* aqueous [Fe(C4H14N3)(OH)(H2O)3]³⁺, octahedral, sextet, ligand bound by 2 amine N, protonated at amine N; ligand, in any protonation state: diethylenetriamine: B3LYP-D4/C-PCM with no outer waters max. harmonic vib. freq. 3808 cm⁻¹
* [CeF3(OH)(H2O)3](aq), pentagonal-bipyramidal geometry, singlet state: B3LYP-D4/C-PCM with no outer waters max. harmonic vib. freq. 3838 cm⁻¹
* aqueous [VF5(OH)]²⁻, octahedral, doublet: B3LYP-D4/C-PCM with no outer waters max. harmonic vib. freq. 3772 cm⁻¹
* [Ti(C6H5O)(OH)(H2O)4]2+ in water, octahedral, singlet, ligand bound by 1 phenolic O; ligand, in any protonation state: phenolate: B3LYP-D4/C-PCM with no outer waters max. harmonic vib. freq. 3820 cm⁻¹
* [Au(C3H3O4)(H2O)3]2+ in water, square planar, singlet, ligand bound by 1 carboxyl O, protonated at carboxyl O; ligand, in any protonation state: malonate: B3LYP-D4/C-PCM with no outer waters max. harmonic vib. freq. 3710 cm⁻¹
* [Ga(C6H8N3O2)(H2O)3]2+ in water, octahedral, singlet, ligand bound by 1 amine N, 1 carboxyl O and 1 ring N, protonated at ring N; ligand, in any protonation state: L-histidinate: B3LYP-D4/C-PCM with no outer waters max. harmonic vib. freq. 3791 cm⁻¹
* [Co(C2H3O2)3(H2O)3]- in aqueous media, octahedral, quartet, ligand bound by 3 carboxyl O; ligand, in any protonation state: acetate: B3LYP-D4/C-PCM with no outer waters max. harmonic vib. freq. 3807 cm⁻¹
* [Zn(C7H3NO4)(H2O)4](aq), octahedral, singlet, ligand bound by 1 carboxyl O and 1 ring N; ligand, in any protonation state: dipicolinate: B3LYP-D4/C-PCM with no outer waters max. harmonic vib. freq. 3835 cm⁻¹
* aqueous [La(C2O4)(OH)(H2O)5], distorted dodecahedral, singlet, ligand bound by 2 carboxyl O; ligand, in any protonation state: oxalate: B3LYP-D4/C-PCM with no outer waters max. harmonic vib. freq. 3844 cm⁻¹
* [WO2(C4H4O5)(OH)]- in aqueous media, distorted octahedral, singlet, ligand bound by 1 alcohol O and 2 carboxyl O, protonated at carboxyl O; ligand, in any protonation state: L-malate: B3LYP-D4/C-PCM with no outer waters max. harmonic vib. freq. 3790 cm⁻¹
* [Ce(H2PO4)2(H2O)7]2+ in water, tricapped trigonal prismatic, singlet, ligand bound by 2 phosphoryl O, protonated at phosphoryl O ×4; ligand, in any protonation state: phosphate: B3LYP-D4/C-PCM with no outer waters max. harmonic vib. freq. 3832 cm⁻¹
* [Cu(CN)2(H2O)]- in aqueous media, T-shaped, singlet, ligand bound by 2 C; ligand, in any protonation state: cyanide: B3LYP-D4/C-PCM with no outer waters max. harmonic vib. freq. 3844 cm⁻¹